Computed values

| crystal | symmetry | case | method | remark | result |
|---|---|---|---|---|---|
| BaBi2Mn2 | #139 | Sb-on-Bi substitution, substituted fraction x = 1/10 | MACE-MPA-0 (machine-learned potential) | not the ground state | substitution energy -0.47 eV |
| Co2Mn3 | #15 | - | MEAM (force field) | without LO-TO splitting | top optical phonon 253 cm⁻¹ |
| BiInS2(010) slab | #12 | 7.4 Å thick layer | HSE06 hybrid DFT | doubtful: it includes the strain energy of another functional's geometry | surface energy 0.24 J/m² |
| AlCd8S24Zn15 | #156 | - | DFT-LDA | doubtful | largest spin moment on one atom 0.000 μB |
| C2GeSi2Sn | #1 | neutral Sn-on-Ge antisite defect, relative to the pure elements, supercell of 24 atoms | optB88-vdW | doubtful: it includes the strain energy of another functional's geometry | defect formation energy 1.99 eV |
| Ba2Ir3O8 | C2/m | - | HSE06 hybrid DFT | - | density of states within about 0.4 eV of the Fermi level 0.228 states/eV per atom |
| MoZn3 | #221 | neutral missing Zn atom, in the zinc-rich limit, using a cell of 32 atoms | DFT-LDA | doubtful: it includes the strain energy of another functional's geometry | defect formation energy 1.89 eV |
| Ge8S3Se4Te | #6 | neutral missing Se atom (site 4 of 4), 32-site supercell | B3LYP | - | calculated widest gap near the Fermi level 1.191 eV; calculated gap between filled and empty levels 1.191 eV |
| As3Nb8P5 | #38 | O-on-P substitution (site 4 of 4), substituted fraction x = 1/10 | HSE06 hybrid DFT | - | calculated gap between filled and empty levels 0.000 eV |
| SrPdF6 | R-3m | - | DFT (PBEsol) | - | elastic constant C33 144.6 GPa; elastic constant C44 28.93 GPa; Poisson's ratio (Hill average) 0.353; longitudinal speed of sound in a polycrystal 4.160 km/s; transverse speed of sound in a polycrystal 1.983 km/s; elastic Debye temperature 282.1 K |
| Ba2Bi2Mg(100) slab | #36 | 7.5 Å thick layer | HSE06 hybrid DFT | - | calculated band gap 0.42 eV |
| MgAg2TeSe4 | Imma | (110) surface, 11.1 Å film | r2SCAN meta-GGA | doubtful: it includes the strain energy of another functional's geometry | surface energy 0.28 J/m² |
| Hf2Zr2PtAu3 | I4mm | - | PET-OMat-S (machine-learned potential) | - | bulk modulus 133 GPa |
| CsF6Pd | #166 | Cu-on-Pd substitution, substituted fraction x = 1/8 | r2SCAN meta-GGA | - | substitution energy 0.55 eV |
| Hf2S7Se3Zr3 | #8 | 2D sheet, 1 ML | GW (G0W0@r2SCAN) | - | calculated smallest direct gap 2.297 eV |
| FePd5(010) slab | #65 | 22.9 Å thick layer | HSE06 hybrid DFT | - | net moment 0.89 μB per atom |